alpha-cristobalite SiO<sub>2</sub> (101) surface, single silanol coverage 4.9 /nm², reaction O-SiH3* + H2O + H2O → O-SiH2(OH)* + H2 + H2O (co-reactant's ligand exchange; following O-H* + SiH3(NiPr2) → O-SiH3* + HNiPr2; the grafted Si is bonded to one O of the surface), slab model with a 1.63 nm² lateral cell
functional: RPBE//r2SCAN+rVV10
remark: r2SCAN+rVV10 missed its lab check on barriers; a higher saddle may lie on the way
activation barrier (from the adsorbed state): 1.40 eV
transition-state energy (relative to the separated reactants): 0.74 eV
reverse barrier (from the adsorbed products): 1.86 eV

Cl-covered Si(001)-2×1, strained by −1.5% in its plane, reaction H2(g) + Cl* → H* + HCl(g) (exchange with a surface group; the two bonds swap partners) at a surface Si atom, 2.29 nm² cell
functional: HSE06-D3(BJ)//r2SCAN+rVV10
remark: not checked against measurements
activation barrier (from the adsorbed state): 2.05 eV
transition-state energy (relative to the separated reactants): 2.00 eV
reverse barrier (from the adsorbed products): 1.44 eV